Compound, Symmetry, System, Theory, Remark, Result
"amorphous Ta2O5 with an OH density of 4.7 per nm², holding the product of O-H* + MoO2Cl2 → O-MoO2Cl* + HCl", -, "H2 adsorbed, 1.27 nm² cell, gas at 10 Pa", transition-state theory on r²SCAN+rVV10, not checked against measurements; one patch of a glass that a learned potential made; the precursor's own reaction is doubtful; the reference surface relaxed to a lower form; the slab has a lower form, "base-10 logarithm of the equilibrium fractional coverage of the intact adsorbate at 250 °C, without reactions -7.9"
NaTl-type ZnLi, -, -, LAK, not checked against measurements, ρ₀λ figure of merit in the constant-mean-free-path approximation 8.42 ×10⁻¹⁶ Ω m²
scandium- and chlorine-doped TiO2 anatase (2 Sc in place of titanium and 2 Cl in place of oxygen in 8 formula units), -, "lowest arrangement found, stress-free, space group P1, the ideal anatase cell's axes a ≤ b", PBEsol on r²SCAN+rVV10 geometries, not checked against measurements, "average titanium Born charge along a 5.64 e; site-averaged b-axis Born effective charge of titanium 6.02 e; avg. Ti Born effective charge (BEC, cc component) 4.05 e; average scandium Born charge along a 4.22 e; site-averaged b-axis Born effective charge of scandium 4.60 e; avg. Sc Born effective charge (BEC, cc component) 3.29 e"
the gas-phase dissociative ionization e⁻ + PbS2 → PbS⁺ + S + 2 e⁻, -, -, CCSD(T)//ωB97X-D3(BJ), not checked against measurements, "Eth (thermochemical, 0 K) 10.57 eV"
Ruddlesden-Popper-type Ba3Ti2O7, -, "stress-free, space group Fmm2, the ideal Ruddlesden-Popper cell's axes a ≤ b, single domain at 0 K and fixed strain", DFT (LDA), "the same calculation in r2SCAN+rVV10 missed its lab check; functionals disagree over twofold along one direction; functionals disagree on how polar it is; the cell is polar, so this may be a frozen ferroelectric's response", εa(0) 253; b-axis static k value 253; total (ionic + electronic) dielectric constant in the c direction 27.4
amorphous phase of In-Ga-Zn-O with 2:2:1 cation stoichiometry, -, "O atom (bonded to 1 In, 1 Ga and 1 Zn; 2.09 Å from the defect) at interstitial H (charge -1; as a hydroxyl; nearest metals Ga at 2.7 Å, Zn at 2.7 Å, In at 2.9 Å, In at 2.9 Å and In at 3.1 Å)", DFT-r2SCAN, "not checked against measurements; a learned potential made the glass; metals trap two of the electrons, and in HSE06 such forms are almost never as stable as charge +1; without the cell's charged background, about 0.2 eV higher per unit of positive charge; with the core hole its sign may differ", initial-state O 1s core-level shift (CLS) from the mean O binding energy in the defect-free film 0.23 eV; initial-state O 1s core-level binding energy shift relative to the same atom in the defect-free structure 0.27 eV
isolated neutral Sn–La atom pair, -, lowest electronic state found, scalar-relativistic r²SCAN, -, ΔE from the lowest to the next-lowest electronic configuration found at R = 2.6 Å 0.20 eV
bare Ru(0001) as against amorphous Al2O3 with 7.2 × 10¹⁴ OH/cm², -, "initial uptake of dicarbonyl(cyclopentadienyl)(ethyl)ruthenium with no inhibitor, precursor at 10 Pa", transition-state theory on rev-vdW-DF2//r²SCAN+rVV10 (no better than guessing on published processes), "this method missed its lab check on sticking probabilities; first steps on ideal surfaces, not a film's selectivity; one patch of a glass that a learned potential made; the slab has a lower form; this approach missed its lab check on selectivity; uptake on Al2O3 may be too high; uptake on Ru(0001) may be too high", log10 of the uptake rate ratio of Ru(0001) to Al2O3 at 150 °C 11.6; log10 of the uptake rate ratio of Ru(0001) to Al2O3 at 250 °C 10.5; log10 of the uptake rate ratio of Ru(0001) to Al2O3 at 350 °C 9.8
the reaction SiC* → C* + Si* on Ir(211), -, -, rev-vdW-DF2, -, C-Si separation at the saddle point for the dissociating bond 2.68 angstrom; magnitude of the imaginary frequency at the transition state in the rigid-slab approximation 209 cm-1; net Bader charge of the adsorbate at the transition state 0.45 e; zero-point energy correction to the forward activation energy -0.02 eV
CH3NCH(ads) → CH3N(ads) + CH(ads) on Co(0001), -, -, harmonic transition-state theory on optB88-vdW//rev-vdW-DF2, "the same calculation in rev-vdW-DF2 missed its lab check on barriers; the barrier may be too low, as DFT didn't follow the whole path", "base-10 logarithm of the forward reaction rate constant in s⁻¹ at 200 °C 3.7; base-10 logarithm of the forward reaction rate constant in s⁻¹ at 300 °C 5.4; base-10 logarithm of the forward reaction rate constant in s⁻¹ at 400 °C 6.5; log10 of the site-normalized backward rate constant in s⁻¹ at unit coverages, 300 °C 1.2"
amorphous HfO2 with 6.7×10¹⁴ OH/cm², -, "iodoethane adsorbed, 1.19 nm² cell", r²SCAN+rVV10, not checked against measurements; one patch of a glass that a learned potential made, ΔE_ads for the molecularly adsorbed state (negative = stable) -0.84 eV
gas-phase reaction ScCl3(SMe2) → ScCl3 + Me2S, -, -, CCSD(T)//PBE0-D3(BJ), not checked against measurements, bond dissociation enthalpy at 298 K 136.1 kJ/mol
amorphous In-Ga-Zn oxide (In:Ga:Zn = 3:1:1), -, "O atom (bonded to 1 In, 1 Ga and 1 Zn; 2.82 Å from the defect) at an O vacancy holding one H (charge +1; as H on metal; the missing O was bonded to 1 In and 3 Zn; nearest metals In at 2.0 Å, Zn at 2.1 Å, Zn at 2.2 Å, Zn at 2.7 Å and Zn at 3.2 Å)", HSE06 on r²SCAN geometries, such values missed their lab check; a learned potential made the glass, ¹⁷O quadrupole coupling C_Q (eQV_zz/h) 4.38 MHz
"atomic N adsorbed on Si(111), with one Cl on each top Si atom", -, coverage 0.87 per nm², ωB97M-V//r²SCAN+rVV10, not checked against measurements; a bond of the surface opens, adsorption energy E_ads (negative = exothermic) -3.90 eV; adsorption energy using one-half the total energy of free N2 as the zero 1.11 eV
amorphous phase of In-Ga-Zn-O with 3:1:2 cation stoichiometry, -, "O atom (bonded to 1 In, 1 Ga and 2 Zn; 3.52 Å from the defect) at interstitial H (charge +1; as a hydroxyl; nearest metals Zn at 2.3 Å, Zn at 2.5 Å, Zn at 2.5 Å, In at 2.6 Å and In at 2.7 Å)", LAK on r²SCAN geometries, "such values missed their lab check; a learned potential made the glass; the sign means little, as η is near 1", ¹⁷O quadrupole coupling C_Q (eQV_zz/h) -2.49 MHz
interstitial H in amorphous InGaZnO4 of low density (5.53 g/cm³), -, 168-atom sample no. 4, DD-PBE0 + transition-state theory with r²SCAN prefactors, "a learned potential made the glass; the activation energy is too high, to judge by measurements; corrected for the glass's own relaxation", "log10(D [cm²/s]) (q = +1, T = 100 °C) -18.6; log10(D [cm²/s]) (q = +1, T = 200 °C) -15.1; log10(D [cm²/s]) (q = +1, T = 300 °C) -12.8; log10(D [cm²/s]) (q = +1, T = 400 °C) -11.1"
gaseous AlMe(NH3), -, name: ammine(methyl)aluminium, binary-encounter-Bethe (BEB) theory on Hartree-Fock orbitals with an ωB97M-V threshold, not checked against measurements, total cross section for ionization by electron impact at 50 eV 10.7 Å²; total cross section for ionization by electron impact at 70 eV 10.6 Å²; total cross section for ionization by electron impact at 100 eV 9.78 Å²; total cross section for ionization by electron impact at 200 eV 7.28 Å²; total cross section for ionization by electron impact at 500 eV 4.09 Å²; total cross section for ionization by electron impact at 1000 eV 2.44 Å²
"ruthenium (0001) surface, bare before adsorption, with 23.8 × 10¹⁴ O atoms/cm² adsorbed", -, 0.76 nm² cell, rev-vdW-DF2//r²SCAN+rVV10, "a rebuilt layer, which a real surface needn't reach; r2SCAN+rVV10 missed its lab check on level shifts; r2SCAN+rVV10's magnetism here may be an artefact", work function Φ 6.29 eV; Φ(modified) − Φ(unmodified) 1.05 eV
dissociation of adsorbed I2 into 2 I adatoms on the Si-terminated TaSi2(10-12) surface, -, -, rev-vdW-DF2, this method missed its lab check; the saddle is mainly another motion than the bond's breaking, "intrinsic activation energy of the surface step, from the adsorbed reactant 0.04 eV; transition-state energy referenced to the vapour-phase reactant -0.70 eV"
tetragonal TiBaO3, P4mm, "tetragonal perovskite structure, in tension along [001], other stresses relaxed", DFT-r2SCAN, "not checked against measurements; in r2SCAN the structure is unstable, or nearly so, even before it's strained; another distortion may set in much earlier; the structure may change to another form before the highest stress; the functionals may not fail in the same way; earlier instabilities weren't tested", nominal tensile strain at the stress maximum 53.6 %
CH3N* → CH2N* + H* on Al/Co-terminated CoAl(110), -, -, harmonic transition-state theory on optB88-vdW//rev-vdW-DF2, the same calculation in rev-vdW-DF2 missed its lab check on barriers, "base-10 logarithm of the forward reaction rate constant in s⁻¹ at 200 °C 8.8; base-10 logarithm of the forward reaction rate constant in s⁻¹ at 300 °C 9.4; base-10 logarithm of the forward reaction rate constant in s⁻¹ at 400 °C 9.9; log10 of the site-normalized backward rate constant in s⁻¹ at unit coverages, 300 °C 5.4"
the reaction SiN(CH3)2* + H* → HN(CH3)2* + Si* on Si-terminated tetragonal WSi2(112), -, -, r²SCAN+rVV10//rev-vdW-DF2, not checked against measurements, "reaction energy E_rxn, non-interacting separate adsorbates 0.01 eV"
organosilicate glass (SiCOH) with CH2 as a quarter of its bridges (modelled as Si32C16O48H32), -, "one Ar atom, at one cell's bottleneck, in a ring of 8 Si, 3 C and 5 O atoms, centred 1.76 Å from the nearest atom of the undisturbed glass, closest contact Ar to H 2.32 Å", r²SCAN+rVV10, not checked against measurements; the glass is a bond-switching model, "permeation activation energy EP (maximum along the most favorable pathway through the glass, measured from the free gas) 0.56 eV; diffusion barrier (highest point on the lowest-barrier path through the glass, relative to the lowest-energy site) 0.77 eV; zero-point vibrational energy correction to the permeation barrier height 0.02 eV"
amorphous In-Ga-Zn oxide (In:Ga:Zn = 1:3:6), -, "Zn atom (bonded to 5 O; 3.06 Å from the defect) at interstitial H (charge -1; as H on metal; nearest metals Ga at 1.6 Å, Ga at 2.3 Å, Zn at 2.6 Å, Zn at 3.1 Å and Zn at 3.3 Å)", DFT-r2SCAN, such values missed their lab check; a learned potential made the glass; usually not the lowest form at this charge, nuclear quadrupole coupling constant C_Q of ⁶⁷Zn 20.8 MHz; electric-field-gradient (EFG) asymmetry η 0.27
an isolated pair of neutral Mg and V atoms, -, "lowest electronic state found, relative to the separate atoms", scalar-relativistic Hartree-Fock, not checked against measurements, pair interaction energy at an interatomic distance of 0.45 Å 825.7 eV; pair interaction energy at an interatomic distance of 0.5 Å 603.9 eV; pair interaction energy at an interatomic distance of 0.6 Å 349.9 eV; pair interaction energy at an interatomic distance of 0.7 Å 223.7 eV; pair interaction energy at an interatomic distance of 0.8 Å 153.1 eV; pair interaction energy at an interatomic distance of 0.9 Å 102.5 eV
CH3C(O)CHCCH2* → CH3CO* + CH2CCH* reaction on silicon-terminated IrSi(011) (axes b < a < c), -, -, harmonic transition-state theory on optB88-vdW//rev-vdW-DF2, the same calculation in rev-vdW-DF2 missed its lab check on barriers, "base-10 logarithm of the forward reaction rate constant in s⁻¹ at 200 °C 2.0; base-10 logarithm of the forward reaction rate constant in s⁻¹ at 300 °C 3.8; base-10 logarithm of the forward reaction rate constant in s⁻¹ at 400 °C 5.0; log10 of the site-normalized backward rate constant in s⁻¹ at unit coverages, 300 °C 8.3; log10 of the reactive sticking coefficient at 300 °C 0.0"
β-Si3N4, -, "(Si_{N} + V_{N}) complex, charge -1, spin 1/2, on the N site with 3 Si at a mean 1.74 Å and the N site with 3 Si at a mean 1.74 Å, about C1 symmetry, nucleus: Si with 3 N at 1.75 to 1.77 Å, with the most spin", DFT-HSE06, this charge is never the stable one, integrated spin magnetization in the atom's Voronoi volume 0.380 electrons; s contribution to the site's PAW-sphere spin magnetisation 0.080 electrons; net p-electron spin within the atom's projector augmented-wave sphere 0.116 electrons; integrated d spin density inside the atomic PAW sphere 0.005 electrons
adsorbate-free (111) surface of CoSi2 with Si/Co/Si as its top three atomic layers, -, surface Si atom (bonded to 3 Co and 3 Si; level with the surface's top heavy atom; one of 9 alike), PBEsol ΔSCF on r²SCAN+rVV10 geometries, "its lab check passed, but had no case like this", silicon 2p3/2 electron binding energy below the Fermi level after calibration against a single experimental peak 98.83 eV; silicon 2p3/2 core-electron binding energy shift (ΔCEBE) from the same level in the substrate -0.75 eV
clean (110)-oriented molybdenum surface, -, "one impact of a neutral 25 eV Ar atom, incident along the normal, on a line that passes 0.87 Å from Mo at the top and 0.84 Å from Mo 2.1 Å below the top, slab at 0 K, depths below the host's highest atom, negative above it", r²SCAN molecular dynamics, "one trajectory, not a mean", slab kinetic energy at 151.4 fs 4.00 eV; slab kinetic energy at 319.4 fs 3.39 eV
gas-phase dissociative electron attachment e⁻ + Ta(NtBu)(NMe2)2 → Ta(NMe2)2 + NtBu⁻, -, -, r²SCAN-D4//ωB97X-D3(BJ), not checked against measurements, "Eth (thermochemical, 0 K) 5.72 eV"
step MoBr2* + H* → MoBr* + HBr* on Mo3Si(110) with Si termination, -, -, harmonic transition-state theory on r²SCAN+rVV10//rev-vdW-DF2, the same calculation in rev-vdW-DF2 missed its lab check on barriers, "log10 of the forward rate coefficient in s⁻¹ per surface site at 200 °C, for unit coverages of the reactants -0.3; log10 of the forward rate coefficient in s⁻¹ per surface site at 300 °C, for unit coverages of the reactants 2.1; log10 of the forward rate coefficient in s⁻¹ per surface site at 400 °C, for unit coverages of the reactants 3.8; log10 of the site-normalized backward rate constant in s⁻¹ at unit coverages, 300 °C 12.6"
tetragonal HfSiO4, I41/amd, "(H_{i} + H_{i}) complex, charge -2, atom: Si with 2 H at 1.57 Å and 4 O at 1.73 to 1.76 Å, 1.6 Å from the defect", r²SCAN ΔSCF, such values missed their lab check; the frozen core may make Si's shifts 10 to 20% too large, Si 2p XPS chemical shift relative to the defect-free host -1.67 eV; initial-state Si 2p binding-energy shift with respect to the pristine crystal -1.11 eV; ΔEB(Si 2p) due to final-state effects (vs. the pristine host) -0.56 eV